Computed values

At the r2SCAN+rVV10 level, Ru_2 adsorbed on Si(100)-(2×1) with every dimer terminated as OH–Si–Si–H and all OH ends on the same side of the row (lowest form found, including any reaction with the surface) (remark: this method missed its lab check; may include a change of the surface itself; an atom lies within the surface; the lowest form lies wholly beneath the top layer; it reacts with the surface, and a lower structure may well be missing) shows an island binding energy per atom with respect to well-separated adatoms (> 0 if bound) of 0.38 eV, an energy per atom relative to the bulk metal of 0.53 eV and an average energy per atom needed to remove all atoms of the cluster from the surface to vacuum as free atoms of 6.14 eV.

According to RPBE on r2SCAN geometries, Ga_i in trigonal tungsten semicarbide (W2C) (P-31m) (remark: not checked against measurements) has an E_sol(Ga) vs. bulk Ga of 4.80 eV.

According to G0W0@r2SCAN + r2SCAN relaxation energies, Pd_In in cubic InAl3As4 (P-43m) (an ordered alloy) (remark: less sure for a partly filled d or f shell; a charge may not be stable; a doubtful quasiparticle; not converged with the cell's size; not checked against measurements) has a (2+/+) defect level above the top of the valence band of 0.14 eV.

According to r2SCAN+rVV10, SiMe3Cl adsorbed on fluorinated anatase TiO2(001), with 4.7 terminal F per nm² (coverage 0.78 per nm², intact) (remark: not checked against measurements; the real surface's reconstruction is left out; at best metastable, as a reacted form is lower in r2SCAN+rVV10) has an E_ads (negative for stable adsorption) of -0.56 eV.

According to r2SCAN on HSE06 geometries, the (Ca_Al–Ca_Al) defect complex in wurtzite aluminum nitride (charge +1, spin 3/2, about C1 symmetry, nucleus: Ca with 5 N at 2.16 to 2.73 Å, part of the defect, 2.28 Å from the atom with the most spin) (remark: the ground state is unsure; the isotropic part lacks core polarization) has a ⁴³Ca Fermi contact coupling of -4.11 MHz and an anisotropic ⁴³Ca hyperfine constant b (A∥ = a + 2b) of -2.70 MHz.

According to r²SCAN, Na_Ir in tetragonal iridium dioxide (IrO2) (P42/mnm) (remark: not checked against measurements) has a dissolution energy of Na with elemental bulk Na and Ir as reference states of 0.18 eV.

According to optB88-vdW//rev-vdW-DF2, the reaction Zr(CH3O)(MeCp)2* → Zr(CH3O)(MeCp)* + (MeCp)* on Si-terminated ZrSi2(021) (axes c < a < b) (remark: this method puts whole depositions too far uphill) has a ΔrE for separately adsorbed species of -0.52 eV.

At the r2SCAN-D4/SMD//B3LYP-D4 level, the cleavage of the Zr–O bond by aqueous HF2⁻ in the Zr(OH)3-OZr(OH)3 cluster model of ZrO2 (1 further explicit water, etchant at 1 mol/L, a path on which the metal first binds the new group) (remark: this method missed its lab check; the metal has fewer neighbors than in many solids, so may react far more easily than its film; the metal may hold too few waters; with so few waters the barrier may be far off; ωB97M-V's barriers on metals are below measured ones; forms with a further bridge, which can be much lower, were left out) shows a Gibbs free energy barrier at 25 °C (largest rise from the reactants or any preceding minimum) of 51.8 kJ/mol and a log10 of the Eyring rate constant per bond (s⁻¹) at 25 °C and 1 M etchant of 3.7.

According to HSE06-D3(BJ) on r2SCAN+rVV10 geometries, one CO molecule on a free-standing h-BN sheet one atomic layer thick with a hole made by removing 16 atoms in four pyrene-fused rings, its 10 edge atoms each bearing a single H (the relaxed defect's two sides differ, and one is called the upper) (remark: r2SCAN+rVV10 missed its lab check on the few such cases measured) has an energy of the upper-side physisorbed state relative to the separated gas and sheet, negative if bound of -0.129 eV.

At the PBEsol level, a random distribution of S on the W sublattice of cubic tungsten (W) (Im-3m) (6.0 per 100 lattice sites) (remark: not fully relaxed) shows a root mean square deviation (RMSD) of atomic positions from the lattice sites of 0.11 Å and a maximum principal strain relative to the perfect crystal at equal volume, in any cell, ±2 percentage points of 0.4 %.

According to r2SCAN on r2SCAN+rVV10 geometries, the adsorbed product of the step O-Ta(NtBu)(NEt2)2* + H2O → O-Ta(NtBu)(NEt2)(OH)* + HNEt2 (earlier: Ta(NtBu)(NEt2)3 binds at O-H and loses NEt2 as HNEt2) on hydroxyl-covered monoclinic HfO2(-111) with OH densities of 2.3 nm⁻² (terminal) and 2.3 nm⁻² (bridging) (coverage 0.76 per nm²) (remark: the product may have lower forms) has an E_vac(with adsorbate) − E_vac(without adsorbate) of -0.81 eV.

At the r2SCAN-D4//ωB97X-D3(BJ) level, the gas-phase ion-pair formation e⁻ + Pt(CO)2(NCMe) → Pt(CO)(NCMe)⁻ (rearranged) + CO⁺ + e⁻ (NCMe: acetonitrile) (remark: not checked against measurements) shows a 0 K thermochemical limit for the reaction of 14.05 eV.

According to RPBE//rev-vdW-DF2, *SiCl3F → *SiCl2F + *Cl on the Co/Si-terminated CoSi2(110) facet (remark: the reactant is unbound in this method, so this means little) has an Ea from the adsorbed reactant of 0.76 eV.

At the binary-encounter-Bethe (BEB) theory on G0W0 levels//ωB97X-D3(BJ) level, gaseous Mo(allyl)(CO) (name: (allyl)(carbonyl)molybdenum) (remark: not checked against measurements; a ground state's spin is unsure) shows a maximum total EI cross section of 19.6 Å² and an electron ionization (EI) cross-section peak energy of 69 eV.

According to DD-PBE0 on HSE06 geometries, the (Al_Zr–Ti_Hf) defect complex in HZO (HfZrO4) (Pc) (polar orthorhombic phase, Hf and Zr in alternate (001) planes, charge 0, spin 1/2, about C1 symmetry, nucleus: Zr with 7 O at 2.03 to 2.46 Å, 2.46 Å from the atom with the most spin) (remark: a lower, rearranged state exists; the isotropic part lacks core polarization) has a Zr-91 spin-dipolar hyperfine constant A_dip (A∥ = A_iso + 2A_dip) of -0.20 MHz.

According to r²SCAN, substitutional gallium on an ruthenium site in a-Ru72B28 (mean over sites) (remark: a learned potential made the glass) has a QTAIM charge of Ga of 0.58 e, a Bader atomic volume of Ga of 10.6 Å³, a Ga magnetic moment of 0 Bohr magnetons and a distance from Ga to its nearest neighbor of 2.31 Å.

According to LAK on r2SCAN geometries, an O atom (bonded to 2 In, 1 Ga and 1 Zn at 1.89 to 2.32 Å) in non-crystalline In–Ga–Zn oxide with [In]:[Ga]:[Zn] = 1:2:1 (defect-free, quenched sample 7) (remark: such values missed their lab check; a learned potential made the glass) has a ¹⁷O quadrupolar coupling constant C_Q of 2.76 MHz.

At the rev-vdW-DF2 level, Ir(acac)(CO)2 adsorbed on B-precovered Ir(111) (23.0 B/nm²) (1.61 nm² cell, acac: acetylacetonate) (remark: the layer has a lower arrangement that the search missed; the search may have missed a lower arrangement of the layer) shows a total net Bader charge summed over the adsorbate atoms of -1.03 e, a work function change upon adsorption, ΔΦ of -0.86 eV and a top harmonic vibrational frequency of the adsorbed species of 3066 cm^-1.

At the PBE0-D3(BJ)//ωB97X-D3(BJ) level, a reaction intermediate of Ga(C2H5)3 + In(CH3)3 → Ga(C2H5)2(CH3) + In(C2H5)(CH3)2 (ligand exchange, gas phase) (singlet, with both the old and the new bonds, off the path) (remark: not checked against measurements) shows an enthalpy relative to the separated reactants at 298 K of -30.1 kJ/mol.

According to B3LYP-D4/C-PCM, HF-mediated Ga–N bond scission in the GaN model cluster GaCl2(H2O)-NHGa(OH)2(H2O) in water (3 further explicit waters, etchant at 1 mol/L, a path on which the metal first binds the new group) (remark: this method missed its lab check; the metal has fewer neighbors than in many solids, so may react far more easily than its film; the metal may hold too few waters; ωB97M-V's barriers on metals are below measured ones; forms with a further bridge, which can be much lower, were left out) has a Gibbs free energy rise ΔG (25 °C, between the two barrier-defining points of ωB97M-V) of 62.5 kJ/mol.

At the LAK on r2SCAN geometries level, an O atom (bonded to 3 In and 1 Zn; 3.17 Å from the defect) at an O vacancy (charge 0; the missing O was bonded to 1 In and 2 Zn; nearest metals Zn at 1.2 Å, In at 1.8 Å, Zn at 2.5 Å, Zn at 3.3 Å and Zn at 3.3 Å) in non-crystalline In–Ga–Zn oxide with [In]:[Ga]:[Zn] = 2:1:3 (remark: such values missed their lab check; a learned potential made the glass) shows a ¹⁷O quadrupolar coupling constant C_Q of -3.48 MHz.

According to HSE06-D3(BJ), the band of the Si-O stretch of OH bonded to Si (mixed with the motion of the slab's own bonds; one mode per cell) at the reacting site after the step O-HfCl3* + H2Se → O-HfCl2(SeH)* + HCl (earlier: HfCl4 binds at O-H and loses Cl as HCl) on alpha-cristobalite SiO2 (101) surface carrying 4.9 × 10¹⁴ single silanols/cm² (1.6 nm² cell) (remark: not checked against measurements; the product may have lower forms) has an IR intensity per cell from the dynamic dipole normal to the surface of 53 km/mol.

According to r²SCAN, grain boundary diffusion of Li along the Σ5 (210)[001] symmetric tilt grain boundary in fcc Rh (remark: this method missed its lab check) has a Li–V pair migration energy along [001] (Rh sites) of 1.27 eV, a Li–V pair migration energy along [1-20] (Rh sites) of 1.62 eV, an Em(Li_i) along [001], interstitial or interstitialcy of 1.37 eV and an Em(Li_i) along [1-20], interstitial or interstitialcy of 1.81 eV.

According to ωB97M(2) with measured sublimation enthalpies and rev-vdW-DF2's formation energy of the solid, the reaction TiCpCl3(g) + 7 SiH2I2(g) → TiSi2(s) + CpH(g) + 7/2 SiI4(g) + 3/2 SiCl2(g) + 13/2 H2(g) (remark: the same calculation in ωB97M-V missed its lab check) has an enthalpy of reaction at 298 K of 2.45 eV.

According to transition-state theory on PBEsol with r2SCAN+rVV10's prefactor, a single Au adatom on Cu(110) under 1.5% of biaxial compression (remark: not checked against measurements; the prefactor is assumed, and may be tenfold off) has an exchange frequency per pathway with a surface atom at 25 °C of 5.8e+06 s⁻¹, an exchange frequency per pathway with a surface atom at 100 °C of 7.1e+07 s⁻¹, an exchange frequency per pathway with a surface atom at 250 °C of 1.2e+09 s⁻¹ and an exchange frequency per pathway with a surface atom at 400 °C of 6.1e+09 s⁻¹.

According to RPBE on r2SCAN geometries, Cr diffusion via vacancies in hexagonal Ti2AlN (P63/mmc) (on Al's site, paired with a vacancy of Al) (remark: the same calculation in r2SCAN missed its lab check) has a Q at fixed vacancy concentration of 0.81 eV.

According to r²SCAN, an O atom (bonded to 3 In and 1 Ga; 3.74 Å from the defect) at interstitial H (charge +1; as a hydroxyl; nearest metals In at 2.6 Å, In at 2.6 Å, In at 2.6 Å, In at 2.8 Å and In at 3.2 Å) in amorphous In-Ga oxide (In:Ga = 3:1) (remark: such values missed their lab check; a learned potential made the glass; includes a lasting rearrangement of the glass) has a ¹⁷O quadrupolar coupling constant C_Q of 2.57 MHz and a quadrupolar asymmetry parameter ηQ of 0.81.

According to r2SCAN+rVV10 on r2SCAN geometries, zinc interstitial in amorphous ZrSiO4 (charge +2, mean over cells) (remark: not checked against measurements; a learned potential made the glass) has an energy barrier to migrate 10 Å from the most stable site of 1.70 eV.

According to HSE06 on r2SCAN+rVV10 geometries, an anatase-based superlattice with TiO2 and ZrO2 layers parallel to the (001) plane (5 and 1 cation planes in turn, stress-free, space group C2) (remark: not checked against measurements) has a calculated VBM–CBM gap of 3.60 eV.

According to r2SCAN with HSE06 band edges, Ni_Ti in tetragonal PTO (remark: less sure for a partly filled d or f shell; a charge may not be stable; the host's gap is unsure; this method missed its lab check) has a (+/0) defect level above the top of the valence band of 0.15 eV, a (+/0) defect level below the bottom of the conduction band of 2.90 eV, a (0/-) defect level above the top of the valence band of 0.24 eV and a (0/-) defect level below the bottom of the conduction band of 2.81 eV.

At the optB88-vdW//rev-vdW-DF2 level, SiHCl2 adsorbed on Si-terminated Mo3Si(110) precovered with 3.7 N(CH3)2 per nm² (1.35 nm² cell) (remark: the same calculation in rev-vdW-DF2 missed its lab check on clean surfaces; the search may have missed a lower arrangement of the layer) shows a formation energy (gas-phase references: HCl, SiH4, H2) of -2.61 eV and a change in adsorption energy relative to the clean surface (positive = weaker binding) of 0.23 eV.

At the transition-state theory with Eckart tunneling on r2SCAN-D4//ωB97X-D3(BJ) level, the gas-phase ligand exchange Ru(acac)3 + BH3 → RuH(acac)2 + BH2OC(CH3)(CHC(CH3)(O)) (acac: acetylacetonate) (remark: not checked against measurements; overstated, as the saddle lies below the reactants) shows a log10 of the bimolecular rate constant in cm³/(molecule·s) at 100 °C (high-pressure limit) of -11.3, a log10 of the bimolecular rate constant in cm³/(molecule·s) at 200 °C (high-pressure limit) of -12.0, a log10 of the bimolecular rate constant in cm³/(molecule·s) at 300 °C (high-pressure limit) of -12.4 and a log10 of the bimolecular rate constant in cm³/(molecule·s) at 400 °C (high-pressure limit) of -12.7.